DFT results

Cu$_{5}$Sn (F$\bar{4}$3m, cubic); first-order quasi-harmonic phonons in HSE06 (with r²SCAN's k-mesh correction); proportion of the positive thermal expansion contribution cancelled by negative-Grüneisen phonons at 300 K in HSE06 0.00 %
sodium cuprate(III) (C2/m, monoclinic); first-order quasi-harmonic phonons in HSE06 (with r²SCAN's k-mesh correction); proportion of the positive thermal expansion contribution cancelled by negative-Grüneisen phonons at 300 K in HSE06 0.00 %; coefficient of thermal expansion α$_{a}$ at 300 K calculated with the HSE06 hybrid functional 35.8 ×10⁻⁶ K⁻¹; HSE06 α$_{b}$ at 300 K 2.5 ×10⁻⁶ K⁻¹; thermal expansion coefficient along the c axis at 300 K (HSE06) 33.5 ×10⁻⁶ K⁻¹; HSE06 minimum directional coefficient of thermal expansion α$_{min}$ at 300 K 2.5 ×10⁻⁶ K⁻¹; max. CLTE in any direction (300 K, HSE06) 40.8 ×10⁻⁶ K⁻¹